Computed values

We ran LC-ωPBE-D3(BJ)/SMD//B3LYP-D4 on the cleavage of the Si–N bond by aqueous OH⁻ in the Si(OH)3-NHSi(CH3)3 cluster model of SiCN (3 further explicit waters, etchant at 1 mol/L, associative path) (remark: this method missed its lab check; the change with temperature is unreliable; ωB97M-V's Si-N barriers are far below those from measured etch rates) and found that its log10 of the per-bond transition state theory rate in s⁻¹ at 80 °C in 1 M etchant is 2.6.
When the aqueous-phase hydrolysis of the Y-O linkage by water in the YCl2(H2O)-OY(OH)2(H2O) cluster representing Y2O3 (3 further explicit waters, in pure water, hydrolysis) is calculated with ωB97M-V/C-PCM//B3LYP-D4 (remark: this method missed its lab check; the change with temperature is unreliable; the metal has fewer neighbors than in many solids, so may react far more easily than its film; the metal may hold too few waters; ωB97M-V's barriers on metals are below measured ones; forms with a further bridge, which can be much lower, were left out), the base-10 logarithm of the per-bond Eyring rate (s⁻¹) in neat water at 80 °C is 7.5 and the base-10 logarithm of the per-bond Eyring rate (s⁻¹) in neat water at 160 °C is 8.7.
When the cleavage of the In–P bond by aqueous HF2⁻ in the In(OH)2(H2O)-PH2 cluster model of InP (3 further explicit waters, etchant at 1 mol/L, a path on which the metal first binds the new group) is calculated with PBE0-D3(BJ)/SMD//B3LYP-D4 (remark: this method missed its lab check; the change with temperature is unreliable; the metal has fewer neighbors than in many solids, so may react far more easily than its film; the metal may hold too few waters; ωB97M-V's barriers on metals are below measured ones), the log10 of the per-bond transition state theory rate in s⁻¹ at 80 °C in 1 M etchant is 2.3.
When cleavage of the Si–C bond in Si(OSiH3)(OH)2-CH3, a molecular model of low-k organosilicate glass, by the HF2⁻ ion in water (3 further explicit waters, etchant at 1 mol/L, associative path) is calculated with ωB97M-V/C-PCM//B3LYP-D4 (remark: this method missed its lab check; the change with temperature is unreliable), the log10 of the per-bond transition state theory rate in s⁻¹ at 80 °C in 1 M etchant is -12.7.
We ran PBE0-D3(BJ)/SMD//B3LYP-D4 on In–N bond cleavage in In(OH)2(H2O)-NH2 (a cluster model of InN) by H3PO4 in aqueous solution (3 further explicit waters, etchant at 1 mol/L, a path on which the metal first binds the new group) (remark: this method missed its lab check; the change with temperature is unreliable; the metal has fewer neighbors than in many solids, so may react far more easily than its film; the metal may hold too few waters; ωB97M-V's barriers on metals are below measured ones) and found that its log10 of the per-bond transition state theory rate in s⁻¹ at 80 °C in 1 M etchant is 4.0 and its log10 of the per-bond transition state theory rate in s⁻¹ at 160 °C in 1 M etchant is 5.6.
We ran PBE0-D3(BJ)/SMD//B3LYP-D4 on the aqueous cleavage of the Sn-N bond of Sn(OH)3-NHSn(OH)3 (a cluster model of the oxidised surface of a nitride of Sn) by F⁻ (3 further explicit waters, etchant at 1 mol/L, a path on which the metal first binds the new group) (remark: this method missed its lab check; the change with temperature is unreliable; the metal has fewer neighbors than in many solids, so may react far more easily than its film; the metal may hold too few waters; ωB97M-V's barriers on metals are below measured ones; forms with a further bridge, which can be much lower, were left out) and found that its log10 of the per-bond transition state theory rate in s⁻¹ at 80 °C in 1 M etchant is 3.0.
We ran LC-ωPBE-D3(BJ)/SMD//B3LYP-D4 on the cleavage of the Sn–O bond by aqueous OH⁻ in the Sn(OH)2F-OSn(OH)3 cluster model of SnO2 (3 further explicit waters, etchant at 1 mol/L, hydrolysis) (remark: this method missed its lab check; the change with temperature is unreliable; the metal has fewer neighbors than in many solids, so may react far more easily than its film; the metal may hold too few waters; ωB97M-V's barriers on metals are below measured ones; forms with a further bridge, which can be much lower, were left out) and found that its log10 of the per-bond transition state theory rate in s⁻¹ at 80 °C in 1 M etchant is 5.7.
When the aqueous-phase hydrolysis of the In-O linkage by water in the In(OH)2(H2O)-OIn(OH)2(H2O) cluster representing In2O3 (3 further explicit waters, in pure water, hydrolysis) is calculated with ωB97M-V/C-PCM//B3LYP-D4 (remark: this method missed its lab check; the change with temperature is unreliable; the metal has fewer neighbors than in many solids, so may react far more easily than its film; the metal may hold too few waters; ωB97M-V's barriers on metals are below measured ones; forms with a further bridge, which can be much lower, were left out), the base-10 logarithm of the per-bond Eyring rate (s⁻¹) in neat water at 80 °C is 5.8 and the base-10 logarithm of the per-bond Eyring rate (s⁻¹) in neat water at 160 °C is 6.9.
We ran r²SCAN-D4/SMD//B3LYP-D4 on the aqueous cleavage of the Si-N bond of SiCl(OH)2-NHSiH3 (a cluster model of nitride with leftover Cl) by HF with H3O⁺ (3 further explicit waters, etchant at 1 mol/L, its parts already together, associative path) (remark: this method missed its lab check; the change with temperature is unreliable; ωB97M-V's Si-N barriers are far below those from measured etch rates) and found that its log10 of the per-bond transition state theory rate in s⁻¹ at 80 °C with 1 M preformed etchant complex is 4.6.
When the aqueous cleavage of the Zn-O bond of Zn(OH)(H2O)2-OIn(OH)2(H2O) (a cluster model of an oxide of In, Ga, Zn or Sn, such as IGZO or ITO) by HF with H3O⁺ (3 further explicit waters, etchant at 1 mol/L, its parts already together, a path on which the metal first binds the new group) is calculated with ωB97M-V/C-PCM//B3LYP-D4 (remark: this method missed its lab check; the change with temperature is unreliable; the metal has fewer neighbors than in many solids, so may react far more easily than its film; the metal may hold too few waters; ωB97M-V's barriers on metals are below measured ones; forms with a further bridge, which can be much lower, were left out), the log10 of the per-bond transition state theory rate in s⁻¹ at 80 °C with 1 M preformed etchant complex is 5.4.
We ran r²SCAN-D4/SMD//B3LYP-D4 on Si-N bond scission by aqueous H3PO4 in Si(NH2)2F-NHSiH3 (a model cluster for Si3N4) (2 further explicit waters, etchant at 1 mol/L, associative path) (remark: this method missed its lab check; the change with temperature is unreliable; probably overstates the barrier, as another protonated group would leave first; ωB97M-V's Si-N barriers are far below those from measured etch rates) and found that its log10 of the per-bond transition state theory rate in s⁻¹ at 80 °C in 1 M etchant is 9.6 and its log10 of the per-bond transition state theory rate in s⁻¹ at 160 °C in 1 M etchant is 9.9.
When Ge-Ge scission by H2O(l) (Ge model cluster: GeH(GeH3)F-GeH3) (3 further explicit waters, in pure water, associative path) is calculated with r²SCAN-D4/SMD//B3LYP-D4 (remark: this method missed its lab check; the change with temperature is unreliable; ωB97M-V's barriers for Ge and SiGe are far above those from measured etch rates), the base-10 logarithm of the per-bond Eyring rate (s⁻¹) in neat water at 80 °C is -7.7 and the base-10 logarithm of the per-bond Eyring rate (s⁻¹) in neat water at 160 °C is -5.4.